Computed values

1. Na₂CuSiO₄ in No. 84: r2SCAN+U net magnetization 0.1 μB/atom
2. Sc₃InSe₄ in No. 166: r2SCAN+rVV10 net magnetization 0.0 μB/atom
3. AgAuRu2Se5 in Cm: r2SCAN+rVV10 net magnetization 0.0 μB/atom
4. MgCo₂O₃ in No. 63: r2SCAN+U net magnetization 0.0 μB/atom
5. Ta₂ON₂ in No. 10: r2SCAN net magnetization 0.0 μB/atom
6. Ti₈Si in No. 155: r2SCAN net magnetization 0.1 μB/atom
7. NiMnTi₂N₄ in No. 123: r2SCAN net magnetization 0.4 μB/atom
8. rock-salt caesium iodide: r2SCAN+rVV10 net magnetization 0.0 μB/atom
9. VMn₄H₅ in No. 87: r2SCAN net magnetization 1.0 μB/atom
10. Fe₄Os in No. 69: r2SCAN net magnetization 0.0 μB/atom
11. Ag2Ta2Se5 in P21/c: r2SCAN+rVV10 net magnetization 0.0 μB/atom
12. PtAlNbO₆ in No. 30: r2SCAN net magnetization 0.0 μB/atom
13. Mg₄Mn₃Ga₃ in No. 146: r2SCAN net magnetization 0.3 μB/atom
14. Sn₂O in No. 129: r2SCAN+rVV10 net magnetization 0.0 μB/atom
15. CrZn in No. 227: r2SCAN net magnetization 0.0 μB/atom
16. FeNbO2F4 in Pc: r2SCAN+U+rVV10 net magnetization 0.0 μB/atom